Computed values

* Ga$_{4}$Pd$_{3}$Pt (R3): DFT-r2SCAN unit-cell edge length a 6.956 angstrom, c 8.461 angstrom
* anti-ReO3 copper nitride, Cu-site Ca, 1-in-24 replacement: DFT-r2SCAN unit-cell edge length a 3.788 angstrom, mean dopant–neighbour distance over the 2 closest atoms 2.335 angstrom, ΔV/V (per-atom volumes) -0.170 %